Simulation summary

Compound  Space group  System  Method  Remark  Result
Bi₃Sb₃S₄Te₅  P1  free-standing 2D crystal, 1-layer  SCAN  doubtful  EA 4.34 eV
TaV₂Ga  P4/mmm  -  PBEsol  -  compression modulus 186 GPa
Cd₄ZnSeTe₄(010) slab  Cm  film thickness 8.9 Å  PBEsol  -  surface energy per unit area 0.27 J m-2
Sr₂YS₃  P3̄m1  -  r2SCAN  -  lattice parameter a 4.103 angstrom; c 10.26 angstrom; ρ_calc 4.002 g/cm3; average nearest-neighbor distance ⟨d_NN⟩ 2.889 angstrom; minimum interatomic distance 2.820 angstrom
In₅Te₂SeS₂(112̄0) slab  R3̄m  film thickness 8.3 Å  r2SCAN  -  average nearest-neighbor distance ⟨d_NN⟩ 2.750 angstrom; slab thickness between the outermost nuclei 6.897 angstrom; minimum interatomic distance 2.543 angstrom
CsSnFBr₂(010) slab  P2₁/m  film thickness 13.1 Å  PBEsol  -  surface energy per unit area 0.18 J m-2
scheelite-type SrMoO₄  I4₁/a  -  optB88-vdW  -  calculated width of the largest electronic gap close to E_F 3.647 eV; calculated E_gap (HOMO-LUMO) 3.647 eV
Ta₆VRu  I4/mmm  Sn(V), substitution level 1/4  r2SCAN  -  lattice parameter a 4.584 angstrom; c 12.98 angstrom; mean distance between the dopant and its 8 nearest neighbours 2.864 angstrom; relative change in volume per atom 1.516 %
Heusler MgNi₂In(110) slab  -  film thickness 4.3 Å  PET-MAD-S 1.6 (machine-learned potential)  -  surface energy per unit area 1.17 J m-2
VPdTe4  -  sheet  HSE06  doubtful  workfunction 4.61 eV
wurtzite MgTe  P63mc  Y substituting for Mg, 1 in 24  PBEsol  doubtful: the moment doesn't fit the electron count, so bands are partly filled on this k-mesh  total spin magnetic moment of the cell 0.750 Bohr magnetons; largest local magnetic moment (spin contribution) 0.270 Bohr magnetons
Ag₄Zn₅Al(110) slab  P4/mmm  film thickness 7.9 Å  LDA  -  workfunction 4.60 eV
Hf₇C₃  R3̄m  -  optB88-vdW  -  electronic DOS in a window of about ±0.4 eV centered on the Fermi energy 0.615 states/eV per atom
FeCo₂Ni₂  R3m  -  MACE-MPA-0 (machine-learned potential)  -  mean atomic volume 11.2 Å³ per atom
Ti₃Nb  Amm2  -  HSE06  doubtful: it includes the strain energy of another functional's geometry  E_form 0.09 eV per atom
RuIr₆Ni  P4/mmm  Ir(Ni)[0], 32-atom simulation cell  r2SCAN  -  electronic DOS in a window of about ±0.4 eV centered on the Fermi energy 0.948 states/eV per atom